| Crystal | Space group | Case | Method | Remark | Resonance frequency for phonon scattering [THz] |
|---|---|---|---|---|---|
| 4H-SiC | P63mc | substitutional Au on the C site (AuC), 4H polytype, hexagonal (h) C site, charge +3 | r²SCAN + T-matrix | not checked against measurements; the defect's scattering is probably a little low; a weak resonance can come from the cell's size | 2.3 |